Simulation summary

Within r2SCAN, a Zn atom (bonded to 4 O; 3.52 Å from the defect) at an O vacancy holding one H (charge -1; as H on metal; the missing O was bonded to 1 In and 3 Zn; nearest metals Zn at 1.7 Å, In at 2.0 Å, Zn at 2.3 Å, Zn at 3.1 Å and Zn at 3.2 Å) in a-InGaZnO4 at a low density of 4.75 g/cm³ (remark: not checked against measurements; a learned potential made the glass; it may ionize in a larger cell; metals trap two of the electrons, and in HSE06 such forms are almost never as stable as charge +1; without the cell's charged background, about 0.2 eV higher per unit of positive charge; with the core hole its sign may differ) is found to have an initial-state contribution to the Zn 1s binding energy shift from the average over Zn atoms in the defect-free film of 0.05 eV and an initial-state ΔBE(Zn 1s) vs. the same atom without the defect of 0.18 eV.